Compound  System  Method  Remark  Initial-state O 1s binding-energy shift (relative to its element's mean in the defect-free film) [eV]  Initial-state O 1s binding-energy shift (relative to the same atom without the defect) [eV]
amorphous InGaZnO₄ with a low mass density of 5.24 g cm⁻³  O atom (bonded to 1 In, 1 Ga and 2 Zn; 3.17 Å from the defect) at an O vacancy holding one H (charge -1; as H on metal; the missing O was bonded to 2 In and 1 Zn; nearest metals In at 1.6 Å, In at 1.8 Å, Zn at 2.2 Å, Zn at 2.6 Å and In at 3.4 Å)  r²SCAN  not checked against measurements; a learned potential made the glass; metals trap two of the electrons, and in HSE06 such forms are almost never as stable as charge +1; without the cell's charged background, about 0.2 eV higher per unit of positive charge; with the core hole its sign may differ  0.11  0.56